Calculated properties

[r2SCAN] cubic AgCu4Tb (F-43m) (remark: metallic, and in good metals electrons carry most of the heat): Pugh's ductility index (B/G) = 2.87, longitudinal wave velocity = 4.27 km s⁻¹, speed of sound (transverse waves) = 2.08 km s⁻¹, average sound speed v_avg = 2.34 km s⁻¹, Debye temperature TD = 283 K, κph,min = 0.78 W/mK
[r2SCAN] Sr2RhPt3Ge4 (P-4m2): magnitude of the spin contribution to the rhodium magnetic moment in the presence of SOC = 0.22 μB, total spin moment (SOC included) = 0.35 μB per formula unit